DFT results

amorphous Ga-Zn mixed oxide with a molar Ga-to-Zn ratio of 5:1, O atom (bonded to 3 Ga; 3.36 Å from the defect) at interstitial H (charge +1; as a hydroxyl; nearest metals Ga at 2.3 Å, Ga at 2.4 Å, Zn at 2.4 Å, Ga at 2.7 Å and Ga at 2.8 Å)
functional: LAK on r2SCAN geometries
remark: such values missed their lab check; a learned potential made the glass
electric quadrupole coupling constant C_Q of the O-17 nucleus: 3.11 MHz

amorphous In-Zn mixed oxide with a molar In-to-Zn ratio of 1:1, O atom (neighbours Zn at 1.85 Å (which has 4 O), In at 2.13 Å (6 O), In at 2.19 Å (6 O); 3.82 Å from the defect) at an O vacancy (charge 0; the missing O was bonded to 4 In; nearest metals In at 1.7 Å, In at 2.2 Å, In at 2.3 Å, In at 2.6 Å and Zn at 3.1 Å)
functional: HSE06 ΔSCF on r2SCAN geometries
remark: not checked against measurements; a learned potential made the glass; includes a lasting rearrangement of the glass
core-electron binding energy shift ΔCEBE of O 1s from the O mean in the defect-free film: -0.54 eV

a free-standing (111) film of 5 cation layers cut from polar orthorhombic (Pca21) Hf0.5Zr0.5O2, polar axis c, Hf and Zr in alternate planes, with 2 × (O replaced by NH) on each face per 45 Å² cell
functional: r2SCAN+rVV10
remark: not checked against measurements
⟨d_bond⟩ in cation layer 1 from the P+ face: 2.137 Å
⟨d_bond⟩ in cation layer 2 from the P+ face: 2.130 Å
⟨d_bond⟩ in cation layer 3 from the P+ face: 2.131 Å
⟨d_bond⟩ in cation layer 4 from the P+ face: 2.146 Å
⟨d_bond⟩ in cation layer 5 from the P+ face: 2.127 Å

N at the coincidence interface of Ir(111) with N-terminated wurtzite AlN(000-1), most favorable segregation site, 1 solute per 0.77 nm², supercell with 4:3 surface cells, rotation angle 30°, in-plane strains in AlN of 1% and 1%
functional: r²SCAN
remark: an idealized interface, with no sites tried inside the AlN
nearest Ir neighbour distance from the N solute: 1.89 Å
Bader charge on the N solute atom: -0.81 e
volume of the Voronoi polyhedron around the N solute: 12.1 Å³

interstitial Rh impurity in hydrogenated silicon carbonitride dielectric (amorphous SiCN:H, [H] = 39 at.%), in charge state +2, EF = (E_VBM + E_CBM)/2, averaged over the most favourable site per cell
functional: r²SCAN
remark: not checked against measurements; the glass is a bond-switching model; the glass settled further in some cells
formation energy with μ_Rh = E(bulk Rh): 4.58 eV
solution energy referenced to the isolated Rh atom: -0.83 eV

Al-site Cl at the [001] symmetric tilt Σ5 (310) boundary in the L1₂ intermetallic Al₃Sc, on an Al site at a distance of 0.9 Å from the grain boundary plane, 1 solute atom per 1.06 nm² of boundary
functional: r²SCAN
remark: not checked against measurements
E_seg vs. substitutional solute in bulk Al3Sc (E_seg < 0: segregation favored): -1.72 eV

aqueous reaction in which HO2⁻ oxidizes the silicon–silicon bond of SiHF-Si on an edge of the hydrogen-capped ten-silicon cage representing the silicon (100) face, 3 additional explicit water molecules, 1 M etchant, stepwise oxidation
functional: ωB97M-V/SMD//B3LYP-D4
remark: this method missed its lab check
electronic energy of the pre-reaction complex with respect to the separated reactants: -24.3 kJ mol⁻¹
electronic energy of the adduct intermediate relative to the separated reactants: -101.9 kJ mol⁻¹
electronic energy of the second transition state relative to the separated reactants (Si-O forms, Si-Si breaks, O-O breaks and H transfer): -72.3 kJ/mol
product complex (PC) electronic energy relative to infinitely separated reactants: -605.7 kJ mol⁻¹

monolayer of MoS2, then modified (added O: 5.7 per nm²), recoil ejection of MoO6S from the surface, MoO6S launched as a whole with 2.389 eV along the outward normal, its Mo having 1 bond to surface O and lying 2.66 Å below the outermost atom, 1.40 nm² surface cell, T = 0 K, single trajectory
functional: r2SCAN molecular dynamics
remark: may be off, as the trajectory didn't conserve energy well
maximum atomic displacement in the slab as the MoO6S clears the surface: 0.20 Å

amorphous InGaZnO4 of low density (5.24 g/cm³), O atom (bonded to 2 Ga and 1 Zn; 3.96 Å from the defect) at interstitial H (charge -1; as a hydroxyl; nearest metals Zn at 2.5 Å, In at 2.5 Å, In at 2.6 Å, Zn at 2.6 Å and In at 3.6 Å)
functional: r²SCAN
remark: such values missed their lab check; a learned potential made the glass; metals trap two of the electrons, and in HSE06 such forms are almost never as stable as charge +1; includes a lasting rearrangement of the glass
electric quadrupole coupling constant C_Q of the O-17 nucleus: 5.52 MHz
quadrupolar asymmetry: 0.48

aqueous conversion of [Fe(C3H3O4)(H2O)5]²⁺ (octahedral, sextet, ligand bound by 1 carboxyl O, protonated at carboxyl O) to [Fe(C3H3O4)(H2O)4]²⁺ (octahedral, sextet, ligand bound by 2 carboxyl O, protonated at carboxyl O), balanced by liquid water; ligand, in any protonation state: malonate
functional: r2SCAN-D4/SMD//B3LYP-D4 with no outer waters
remark: not checked against measurements
ΔG° at 25 °C: 0.6 kJ mol⁻¹

SiH2CH3 adsorbate on the silicon-terminated (112) face of tetragonal-phase WSi2
functional: r2SCAN+rVV10//rev-vdW-DF2
remark: the same calculation in rev-vdW-DF2 missed its lab check; some starts fell apart, so it may be short-lived
formation energy E_f with respect to gaseous CH4, SiH4 and H2: -0.72 eV

O interstitial in an amorphous Ga-Zn mixed oxide (Ga:Zn = 1:1 by moles of metal), at a site where it rests at charge 0 as a peroxide ion, with O bonded to Ga at 1.98 Å, Zn at 2.15 Å, and O bonded to Ga at 1.92 Å, Zn at 1.98 Å, Zn at 2.15 Å
functional: DD-PBE0
remark: a learned potential made the glass; not checked against measurements, and a related check on crystals missed; a single hole may be bound too weakly; one site in one model
(-/0) acceptor level below the conduction band: 1.25 eV
(2-/-) double acceptor level below the conduction band: 2.45 eV
(-/0) acceptor level above the valence band: 2.98 eV
(2-/-) double acceptor level above the valence band: 1.79 eV

alpha-quartz GeO2 (P3_121), Ru on the Ge site
functional: r2SCAN with HSE06 band edges
remark: such peaks were too low in GaN
luminescence band maximum for radiative capture of a hole by the defect with charge 0: 2.06 eV

Ge-substituted wurtzite Zn0.67Mg0.33O (cation-site fraction 2.08%) with compensating cation vacancies (cation-site fraction 2.08%), unstressed, disorder represented by a single Zn30Mg16GeO48 quasirandom cell
functional: r2SCAN+rVV10
remark: not checked against measurements
c-axis longitudinal speed of sound under open-circuit conditions: 6.48 km/s

rhombohedral AlF3, Na interstitial
functional: DD-RSH-CAM
remark: a lower state may be missing; the host's gap may be too wide; this method missed its lab check
(0/+) donor level above the valence band: 14.87 eV
(0/+) donor level below the conduction band: 0.64 eV

substitutional nitrogen impurity (N_O) in an amorphous oxide of In and Ga in the atomic ratio 3:1, site: O, original coordination: 4 In (2.15, 2.16, 2.17, 2.21 Å)
functional: HSE06
remark: a learned potential made the glass; not checked against measurements, and a related check on crystals missed; a single hole may be bound too weakly; one site in one model; includes a lasting rearrangement of the glass
(0/+) donor level below the conduction band: 0.91 eV
(0/+) donor level above the valence band: 1.30 eV